DFT results

With r2SCAN, we obtain for AgCs<sub>4</sub>I<sub>3</sub> in Cmmm (at 8 GPa) (remark: doubtful: two programs disagree under PBEsol) a direction-averaged optical dielectric constant of 4.765 and a static refractive index n(0) averaged over directions of 2.183.
With PBEsol, we obtain for PbTa2O6 in C2/m a direction-averaged optical dielectric constant of 4.849 and a static refractive index n(0) averaged over directions of 2.202.